{"formula": "ordered NbAs0.25P0.75", "sg": "C2, #5", "xc": "PET-OMAD-S (machine-learned potential)", "bulk elastic modulus [GPa]": 173}
{"formula": "ordered Ta0.5Nb0.5P", "sg": "C2, #5", "xc": "PET-OMat-S+D3(BJ) (machine-learned potential)", "bulk elastic modulus [GPa]": 208}